When As substituting for S in GaS [R-3m] (under +2.4% of biaxial strain in the (0001) plane, 1 in 32) is calculated with r²SCAN+D4, the substitution energy E_sub is 1.72 eV.

We ran PBE on a (11-20) slab of rhombohedral AlGaNP [R3m] (8.7 Å slab) and found that its calculated energy gap is 0.27 eV.

When a (10-10) slab of trigonal Cr2C [P-3m1] (12.1 Å slab) is calculated with PBEsol (remark: doubtful), the surface energy is 3.41 J/m^2.

When Zr6NiTe2 [P-62m] is calculated with PBE, the electronic DOS in a window of about ±0.4 eV centered on the Fermi energy is 0.705 states/eV per atom.